We ran M05 on YCuS₂ (P2/m) and found that its computed band gap is 3.00 eV.